Calculated properties

crystal  symmetry  case  method  remark  log10 of the vacancy concentration per host atom required to trap 50% of the B at 100 °C  log10 of the vacancy concentration per host atom required to trap 50% of the B at 400 °C  log10 of the vacancy concentration per host atom required to trap 50% of the B at 800 °C
molybdenum disilicide  #139  V_Mo–B complex  r2SCAN  not checked against measurements  -10.1  -6.1  -4.2